{"compound": "Si3Ge (space group P-4m2) in which V replaces 2.08% of the Si atoms (7.5×10²⁰ cm⁻³)", "system": "ordered alloy, periodic neutral dopants, 2Si+2Ge neighbor site, undoped r2SCAN lattice parameters, site sym. mm2, w/o SOC", "method": "TASK on r2SCAN geometries", "remark": "not checked against measurements; another form is close in energy, and other methods may prefer it", "mean energy of the minority-spin V d level in the conduction band above the valence band edge [eV]": 2.02, "bottom of the minority-spin V d level in the conduction band above the valence band edge [eV]": 1.17, "E_top of the minority-spin V d conduction-band level − E_VBM [eV]": 3.71, "occupation of the minority-spin V d state in the CB [%]": 0.0, "share on V of the minority-spin V d level in the conduction band [%]": 42}
{"compound": "beta-Ga2O3", "space_group": "C2/m", "system": "Be on Ga's site next to interstitial Li, charge 0, on the Ga site with 4 O at 1.84 to 1.87 Å, atom: Li with 4 O at 1.79 to 1.94 Å, 1 Ga at 2.26 Å and 1 Be at 2.27 Å, part of the defect", "method": "PBEsol ΔSCF on r2SCAN geometries", "remark": "such values missed their lab check, which had only other elements", "Li 1s XPS chemical shift vs. Li on the Ga site (q = -2) [eV]": 1.27}
{"compound": "argutite (GeO2)", "system": "Tc dopant on a Ge site, charge 0, spin 3/2, about D2h symmetry, nucleus: Ge with 6 O at 1.88 to 1.90 Å, 3.45 Å from the atom with the most spin, mean of 4 alike", "method": "r2SCAN on HSE06 geometries", "e²qQ/h of ⁷³Ge [MHz]": 14.6, "site spin magnetisation (Voronoi-cell integration) [electrons]": 0.004}
{"compound": "a free-standing (100) film of 8 cation layers cut from tetragonal (P42/nmc) HfO2", "system": "indexed on a 3.6 × 3.6 × 5.2 Å cell, 2×1 cell, bare", "method": "PBEsol on r2SCAN+rVV10 geometries", "remark": "not checked against measurements; it may have no barrier to the lower form; only metastable", "E_surf (mean of both faces) [J/m2]": 1.7, "energy measured from that of the bulk P21/c monoclinic structure [meV per cation]": 621.9, "unsigned vacuum potential jump ΔV_vac between opposite faces [eV]": 1.52}